Calculated properties

TiSi [Cmmm] by PET-MAD-S 1.6 (machine-learned potential) => shear modulus (Hill average) 56.86 GPa, Young's modulus (Hill average) 149.3 GPa, Poisson's ratio (Hill average) 0.313, longitudinal speed of sound in a polycrystal 6.931 km/s, transverse speed of sound in a polycrystal 3.618 km/s, elastic Debye temperature 494.0 K; vs experiment: TiSi (Pnma): Young's modulus = 214.84 GPa
wurtzite BeS [P63mc], at 20 GPa by GW (G0W0@LDA) => computed band gap 4.49 eV; vs experiment: BeS (F-43m) at ambient pressure: band gap = 5.5 eV
Mg4N [Pm-3m] by SevenNet-l3i5 (machine-learned potential) => shear modulus (Hill average) 31.60 GPa, Young's modulus (Hill average) 81.98 GPa, elastic constant C11 113.7 GPa, elastic constant C12 44.25 GPa, elastic constant C44 29.66 GPa
LuBiAl2O6 [P4/mmm] by SevenNet-0 (machine-learned potential) => lowest optical phonon at the zone centre (negative if imaginary) -240.9 cm⁻¹
ordered RuGe0.25Si0.75 [R3] by GGA-PBEsol => energy of formation -0.58 eV/atom
La2MoN2O2 [P-6m2], under 2.5 GPa pressure by GGA-PBE (remark: doubtful) => spin polarisation near the Fermi level -30.86 %
Al4PAs2Sb [R3m] by GGA-PBEsol => energy of formation -0.34 eV/atom
Hf2ZrNb3N6 [P3m1] by DFT-LDA => density 10.39 g/cm³, mean distance to the nearest neighbour 2.199 Å, lattice constant a 3.132 Å, lattice constant c 15.26 Å, mean distance from the Zr site to its 6 nearest neighbours 2.250 Å